According to r2SCAN, a Ga atom (bonded to 4 O; 2.98 Å from the defect) at interstitial H (charge -1; as H on metal; nearest metals Ga at 1.5 Å, Ga at 2.6 Å, Ga at 2.9 Å, In at 2.9 Å and Ga at 3.0 Å) in amorphous indium gallium oxide with an atomic In:Ga ratio of 1:1 (remark: not checked against measurements; a learned potential made the glass; usually not the lowest form at this charge; includes a lasting rearrangement of the glass; without the cell's charged background, about 0.2 eV higher per unit of positive charge; with the core hole its sign may differ) has an initial-state Ga 1s binding energy relative to the average for gallium in the defect-free film of -0.35 eV and an initial-state chemical shift of the Ga 1s XPS binding energy from the same atom's defect-free value of -0.29 eV.
At the r2SCAN level, a Ga atom (bonded to 4 O; to 5 O without the defect; 2.49 Å from the defect) at an O vacancy (charge +2; the missing O was bonded to 3 Ga; nearest metals Ga at 1.6 Å, Ga at 2.5 Å, Ga at 2.7 Å, Ga at 3.2 Å and Ga at 3.3 Å) in amorphous Ga2O3 (remark: not checked against measurements; a learned potential made the glass; without the cell's charged background, about 0.2 eV higher per unit of positive charge; with the core hole its sign may differ) shows an initial-state Ga 1s binding energy relative to the average for gallium in the defect-free film of 0.41 eV and an initial-state chemical shift of the Ga 1s XPS binding energy from the same atom's defect-free value of 0.60 eV.
At the r2SCAN level, a Ga atom (bonded to 5 O; 3.89 Å from the defect) at interstitial H (charge -1; as H on metal; nearest metals Ga at 1.5 Å, In at 2.7 Å, Ga at 2.8 Å, Ga at 3.5 Å and Ga at 3.6 Å) in amorphous In-Ga oxide (In:Ga = 1:2) (remark: not checked against measurements; a learned potential made the glass; usually not the lowest form at this charge; includes a lasting rearrangement of the glass; without the cell's charged background, about 0.2 eV higher per unit of positive charge; with the core hole its sign may differ) shows an initial-state Ga 1s binding energy relative to the average for gallium in the defect-free film of 0.01 eV and an initial-state chemical shift of the Ga 1s XPS binding energy from the same atom's defect-free value of -0.02 eV.
According to r2SCAN, a Ga atom (bonded to 4 O; 3.10 Å from the defect) at interstitial H (charge -1; as H on metal; nearest metals Ga at 1.8 Å, In at 1.9 Å, Ga at 3.1 Å, Ga at 3.3 Å and Ga at 3.3 Å) in amorphous 1:3:2 indium-gallium-zinc oxide (remark: not checked against measurements; a learned potential made the glass; usually not the lowest form at this charge; includes a lasting rearrangement of the glass; without the cell's charged background, about 0.2 eV higher per unit of positive charge; with the core hole its sign may differ) has an initial-state Ga 1s binding energy relative to the average for gallium in the defect-free film of -0.02 eV and an initial-state chemical shift of the Ga 1s XPS binding energy from the same atom's defect-free value of 0.30 eV.
At the r2SCAN level, a Ga atom (bonded to 4 O; 3.01 Å from the defect) at interstitial H (charge -1; as H on metal; nearest metals Zn at 1.7 Å, Ga at 1.7 Å, Ga at 2.8 Å, Ga at 3.0 Å and Ga at 3.4 Å) in amorphous Ga-Zn oxide (Ga:Zn = 2:1) (remark: not checked against measurements; a learned potential made the glass; usually not the lowest form at this charge; without the cell's charged background, about 0.2 eV higher per unit of positive charge; with the core hole its sign may differ) shows an initial-state Ga 1s binding energy relative to the average for gallium in the defect-free film of 0.30 eV and an initial-state chemical shift of the Ga 1s XPS binding energy from the same atom's defect-free value of -0.07 eV.
At the r2SCAN level, a Ga atom (bonded to 4 O; 4.00 Å from the defect) at an O vacancy (charge +2; the missing O was bonded to 3 Ga; nearest metals Ga at 1.4 Å, Ga at 2.2 Å, Ga at 2.4 Å, Ga at 3.4 Å and Ga at 3.5 Å) in amorphous indium gallium oxide with an atomic In:Ga ratio of 1:5 (remark: not checked against measurements; a learned potential made the glass; the structure isn't a minimum in HSE06; includes a lasting rearrangement of the glass; without the cell's charged background, about 0.2 eV higher per unit of positive charge; with the core hole its sign may differ) shows an initial-state Ga 1s binding energy relative to the average for gallium in the defect-free film of 0.22 eV and an initial-state chemical shift of the Ga 1s XPS binding energy from the same atom's defect-free value of 0.02 eV.
At the r2SCAN level, a Ga atom (bonded to 4 O; 3.11 Å from the defect) at interstitial H (charge -1; as a hydroxyl; nearest metals Ga at 2.3 Å, Ga at 2.4 Å, Ga at 2.4 Å, Zn at 2.7 Å and Ga at 3.1 Å) in amorphous gallium zinc oxide with an atomic Ga:Zn ratio of 5:1 (remark: not checked against measurements; a learned potential made the glass; metals trap two of the electrons; includes a lasting rearrangement of the glass; without the cell's charged background, about 0.2 eV higher per unit of positive charge; with the core hole its sign may differ) shows an initial-state Ga 1s binding energy relative to the average for gallium in the defect-free film of -0.20 eV and an initial-state chemical shift of the Ga 1s XPS binding energy from the same atom's defect-free value of -0.34 eV.
At the r2SCAN level, a Ga atom (bonded to 4 O; 3.97 Å from the defect) at an O vacancy holding one H (charge -1; as H on metal; the missing O was bonded to 1 Ga and 2 Zn; nearest metals Zn at 1.2 Å, Zn at 1.8 Å, Ga at 1.9 Å, Zn at 3.3 Å and Ga at 3.8 Å) in InGaZnO4 (amorphous, low density, 5.53 g/cm³) (remark: not checked against measurements; a learned potential made the glass; it may ionize in a larger cell; metals trap two of the electrons, and in HSE06 such forms are almost never as stable as charge +1; without the cell's charged background, about 0.2 eV higher per unit of positive charge; with the core hole its sign may differ) shows an initial-state Ga 1s binding energy relative to the average for gallium in the defect-free film of 0.04 eV and an initial-state chemical shift of the Ga 1s XPS binding energy from the same atom's defect-free value of -0.11 eV.
According to r2SCAN, a Ga atom (with a share of the trapped electrons; neighbours O at 1.85, 1.91 and 1.92 Å; nearest metal Ga at 2.37 Å; 1.66 Å from the defect) at an O vacancy holding one H (charge -1; as H on metal; the missing O was bonded to 3 Ga; nearest metals Ga at 1.7 Å, Ga at 1.7 Å, Ga at 1.7 Å, Ga at 3.5 Å and Ga at 3.7 Å) in amorphous In-Ga-Zn oxide (In:Ga:Zn = 1:4:1) (remark: not checked against measurements; a learned potential made the glass; metals trap two of the electrons, and in HSE06 such forms are almost never as stable as charge +1; without the cell's charged background, about 0.2 eV higher per unit of positive charge; with the core hole its sign may differ) has an initial-state Ga 1s binding energy relative to the average for gallium in the defect-free film of -0.18 eV and an initial-state chemical shift of the Ga 1s XPS binding energy from the same atom's defect-free value of -0.02 eV.
According to r2SCAN, a Ga atom (bonded to 5 O; 2.64 Å from the defect) at interstitial H (charge -1; as a hydroxyl; nearest metals In at 2.3 Å, Ga at 2.5 Å, Ga at 2.6 Å, Ga at 2.7 Å and Zn at 3.0 Å) in amorphous 2:3:1 indium-gallium-zinc oxide (remark: not checked against measurements; a learned potential made the glass; metals trap two of the electrons, and in HSE06 such forms are almost never as stable as charge +1; includes a lasting rearrangement of the glass; without the cell's charged background, about 0.2 eV higher per unit of positive charge; with the core hole its sign may differ) has an initial-state Ga 1s binding energy relative to the average for gallium in the defect-free film of -0.59 eV and an initial-state chemical shift of the Ga 1s XPS binding energy from the same atom's defect-free value of 0.03 eV.
At the r2SCAN level, a Ga atom (bonded to 4 O; 2.40 Å from the defect) at an O vacancy holding two H (charge +2; as one H on metal and a hydroxyl; the missing O was bonded to 1 In, 1 Ga and 1 Zn; nearest metals Zn at 1.9 Å, Ga at 2.1 Å, In at 2.9 Å, Ga at 3.3 Å and Ga at 3.3 Å) in amorphous In-Ga-Zn oxide (In:Ga:Zn = 1:2:1) (remark: not checked against measurements; a learned potential made the glass; without the cell's charged background, about 0.2 eV higher per unit of positive charge; with the core hole its sign may differ) shows an initial-state Ga 1s binding energy relative to the average for gallium in the defect-free film of 0.27 eV and an initial-state chemical shift of the Ga 1s XPS binding energy from the same atom's defect-free value of 0.45 eV.
At the r2SCAN level, a Ga atom (bonded to 4 O; 3.24 Å from the defect) at interstitial H (charge -1; as a hydroxyl; nearest metals Ga at 2.5 Å, In at 2.6 Å, In at 2.7 Å, Zn at 2.8 Å and In at 2.8 Å) in amorphous 3:1:1 indium-gallium-zinc oxide (remark: not checked against measurements; a learned potential made the glass; it may ionize in a larger cell; metals trap two of the electrons, and in HSE06 such forms are almost never as stable as charge +1; without the cell's charged background, about 0.2 eV higher per unit of positive charge; with the core hole its sign may differ) shows an initial-state Ga 1s binding energy relative to the average for gallium in the defect-free film of -0.01 eV and an initial-state chemical shift of the Ga 1s XPS binding energy from the same atom's defect-free value of 0.03 eV.